Computed values

crystal & space group & system & method & remark & result \\
\hline
gaseous Hf(OMe)3(SMe) & - & name: (methanethiolato)trimethoxohafnium & r2SCAN-D4//ωB97X-D3(BJ) & not checked against measurements; the ion is at best metastable & anion vertical detachment energy 1.21 eV \\
B-Ta$_{2}$O$_{5}$ & - & Sr dopant on a Ta site (SrTa), Δμ$_{i}$ = 0 for all elements, relative to the elemental phases & rev-vdW-DF2 with HSE06 band edges & not converged with the cell's size; not checked against measurements & formation energy with Fermi level in mid gap 5.02 eV; most stable charge with Fermi level in mid gap -3 e \\
Ge & Fd$\bar{3}$m & under uniaxial tension along [100], all other stress components relaxed & r2SCAN & - & Young's modulus (at small strain) 102 GPa \\
amorphous indium-gallium oxide (1:1 In:Ga) & - & Ga atom (bonded to 4 O; 3.77 Å from the defect) at an O vacancy holding two H (charge 0; as two H on metals; the missing O was bonded to 1 In and 2 Ga; nearest metals Ga at 1.9 Å, Ga at 2.0 Å, In at 2.2 Å, In at 3.5 Å and Ga at 3.7 Å) & HSE06 on r2SCAN geometries & such values missed their lab check; a learned potential made the glass & quadrupole coupling C_Q of ⁷¹Ga -22.4 MHz \\
the gas-phase dissociation IF3⁻ → IF2 + F⁻ & - & - & ωB97M-V//ωB97X-D3(BJ) & not checked against measurements & dissociation energy at 0 K 2.32 eV \\
a free-standing (0001) film of 9 cation layers cut from layered hexagonal (P63/mmc) AlN & - & indexed on a 3.3 × 3.3 × 4.1 Å cell, bare & r2SCAN+rVV10 & not checked against measurements; the k-mesh can miss a band edge & electron affinity (from the bulk band edge, mean of both faces) 0.98 eV \\
AuCu3-type LuPd$_{3}$ & - & r²SCAN geometry & HSE06 & - & product ρλ of resistivity and mean free path (constant mean free path) 15.9 ×10⁻¹⁶ Ω m² \\
gas-phase dissociation SiH2(tBu)⁺ → SiH2 + tBu⁺ & - & - & ωB97M-V//ωB97X-D3(BJ) & not checked against measurements & dissociation energy at 0 K 2.11 eV \\
Cl/Si(100)-(2×1) with Cl-Si-Si-Cl dimers & - & etch step (*Si)2(*SiCl)SiCl → the surface without it + SiCl2(g) (SiCl2 leaving, with its neighbour's Cl; biaxially strained by -2%), A$_{cell}$ = 1.14 nm² & r2SCAN+rVV10 & its k-points omit Γ, so the gap may be too wide & highest occupied level of the slab (before the step, relative to vacuum) -6.03 eV; lowest unoccupied level of the slab (before the step, relative to vacuum) -4.59 eV \\
loss of one O atom from adsorbed HCO to the Ir(211) surface, leaving CH* and O* & - & - & harmonic transition-state theory on r2SCAN+rVV10//rev-vdW-DF2 & the same calculation in rev-vdW-DF2 missed its lab check on barriers & log10 of the forward rate constant in s⁻¹ (200 °C) 2.6; log10 of the forward rate constant in s⁻¹ (300 °C) 4.3; log10 of the forward rate constant in s⁻¹ (400 °C) 5.5; log10 of the backward rate constant in s⁻¹ (300 °C, per site at unit coverages) 0.1 \\
electron-induced loss of a singly charged fluorine cation from gas-phase TaHF$_{4}$ leaving neutral TaHF$_{3}$ and 2 free electrons & - & - & PBE0-D3(BJ)//ωB97X-D3(BJ) & not checked against measurements & thermochemical threshold energy at 0 K 23.37 eV \\
the reaction Al(CH3)2Br* → Al(CH3)2* + Br* on Al-terminated γ-TiAl(110) & - & - & harmonic transition-state theory on RPBE//rev-vdW-DF2 & - & log10 of the forward rate constant in s⁻¹ (200 °C) 11.0; log10 of the forward rate constant in s⁻¹ (300 °C) 11.2; log10 of the forward rate constant in s⁻¹ (400 °C) 11.4; log10 of the reaction probability per collision from the gas (300 °C) -2.6 \\
hydroxylated hexagonal La$_{2}$O$_{3}$(0001) surface at a coverage of 10.0 OH nm⁻² & - & Cl atom (in Cl3Hf; bonded to Hf) of the adsorbed product of the step O-H* + HfCl4 → O-HfCl3* + HCl, adsorbed at a surface density of 0.83 × 10¹⁴ per cm² & r2SCAN on r2SCAN+rVV10 geometries & one of several forms of this termination; the surface is metastable, as it has a lower form; the product may have lower forms; a little less sure, as it converged slowly & Bader charge of Cl (with the core hole, counting its charge) 0.06 e; adsorbate's gain of Bader electrons with the core hole (which overstates the charge transfer) 0.21 \\
the aqueous cleavage of the Si-F bond of Si(OH)F2-F by acid hydrolysis with H3O⁺ & - & 3 further explicit waters, etchant at 1 mol/L, associative path & r2SCAN-D4/SMD//B3LYP-D4 & this method missed its lab check; probably too high, as the hydronium must stay beside the bond & Gibbs energy of the reactant complex relative to the separated reactants (25 °C) 26.5 kJ/mol; Gibbs energy of the first transition state relative to the separated reactants (Si-O forms, 25 °C) 45.7 kJ/mol; Gibbs energy of the first intermediate relative to the separated reactants (adduct, 25 °C) 42.6 kJ/mol; Gibbs energy of the second transition state relative to the separated reactants (H transfer, 25 °C) 52.0 kJ/mol; Gibbs energy of the second intermediate relative to the separated reactants (adduct, 25 °C) 36.3 kJ/mol; Gibbs energy of the third transition state relative to the separated reactants (Si-F breaks and H transfer, 25 °C) 69.4 kJ/mol \\
gas-phase dissociative ionization e⁻ + Si(nPr)Cl2 → SiCl2 + nPr⁺ (rearranged) + 2 e⁻ & - & - & B2GP-PLYP-D3(BJ)//ωB97X-D3(BJ) & not checked against measurements & thermochemical threshold energy at 0 K 9.13 eV \\
Si$_{0.5}$Ge$_{0.5}$(100)-2×1 with 1 ML of H (one on every dimer atom) & - & O atom (in C2H2F3O2; bonded to C, and to Si of the surface) of reacted CF3COOH (turned into C2H2F3O2 (with H from the slab, on Si)), adsorbed at a surface density of 0.82 × 10¹⁴ per cm² & r2SCAN on r2SCAN+rVV10 geometries & one random arrangement of the alloy; other products may be lower & Bader charge of O (ground state) -1.39 e; Bader charge of O (with the core hole, counting its charge) -0.81 e; adsorbate's gain of Bader electrons with the core hole (which overstates the charge transfer) 0.21 \\